| crystal | symmetry | system | method | mean distance from Li to 4 Ge neighbours (for the defect's Li, 64-site cell, one k-point) [Å] |
|---|---|---|---|---|
| diamond-cubic Ge | Fd-3m | Sn on Ge's site next to interstitial Li, at the measured lattice, charge +1, C2v symmetry | HSE06 | 2.546 |